Simulation summary

formula, space group, system, functional, remark, ΔE_f [eV]
AlIn4P2Sb3, P1, "neutral vacancy on the Sb sublattice (site 3 of 3), supercell size: 30 atoms, reference: pure elements", PBEsol+D3(BJ), doubtful: it includes the strain energy of another functional's geometry, 2.47
Ni5Nb, F-43m, "neutral vacancy on the Nb sublattice, in the niobium-rich limit, using a cell of 24 atoms", DFT-r2SCAN, -, 5.06
AgNiS4, P2/c, "neutral vacancy on the Ag sublattice, supercell size: 24 atoms, reference: pure elements", r2SCAN+rVV10, -, 0.86
GaInCa2N2, P4mm, "neutral Ga-on-N antisite (next to 1 Ga), supercell size: 24 atoms, reference: pure elements", DFT (LDA), doubtful: it includes the strain energy of another functional's geometry, 3.87
ZnY3, P4/mmm, "neutral Zn self-interstitial, in the yttrium-rich limit, using a cell of 32 atoms", DFT-PBEsol, -, 1.26
InGa2B2As5, Cm, "neutral As vacancy (site 3 of 5), 30-atom cell, from the pure elements", PET-OMat-S (machine-learned potential), -, 2.69
Al7Ag, P4/mmm, "neutral vacancy on the Al sublattice (site 1 of 4), in the aluminum-rich limit, using a cell of 32 atoms", PET-MAD-S 1.6 (machine-learned potential), -, 0.74
Y4CaSrS8, R3m, "neutral vacancy on the S sublattice (next to 1 Ca, 1 Sr and 2 Y), supercell size: 28 atoms, reference: pure elements", r2SCAN+rVV10, -, 5.08
Zn5CdSSe5, Cm, "neutral vacancy on the Zn sublattice (site 4 of 5), supercell size: 36 atoms, reference: pure elements", DFT-HSE06, -, 4.64
AlPSiS, -, "neutral vacancy on the Si sublattice in a sheet, supercell size: 48 atoms, reference: pure elements", PET-OMat-S (machine-learned potential), -, 1.38
BiSc4As2, P2_1/m, "neutral vacancy on the Sc sublattice (8-fold site), supercell size: 28 atoms, reference: pure elements", DFT-PBEsol, -, 2.19
CuTlSe, P4/nmm, "neutral F interstitial, supercell size: 24 atoms, reference: pure elements", r2SCAN+rVV10, -, -3.23